Computed values

PBEsol on rescaled r2SCAN geometries run on single F atom inserted into amorphous W₂C, in one cell, at the highest saddle of the easiest endless path, with nearby atoms W 2.13, W 2.18, W 2.24, C 2.26, C 2.40, W 2.48, W 2.65, W 2.72 Å away, without zero-point energy (remark: not checked against measurements; for H in metallic glasses such barriers are mostly above the measured ones; a learned potential made the glass) finished: per-atom permeation barrier relative to gaseous F₂ = 0.78 eV
RPBE on rescaled r2SCAN geometries run on single Br atom inserted into amorphous Ta₂N, mean over cells, without zero-point energy (remark: not checked against measurements; a cell of the glass isn't fully settled; the settled glass's own saddles weren't calculated, which makes the barrier unsure; an unconverged hop may be higher; for H in metallic glasses such barriers are mostly above the measured ones; a learned potential made the glass) finished: per-atom permeation barrier relative to gaseous Br₂ = 4.54 eV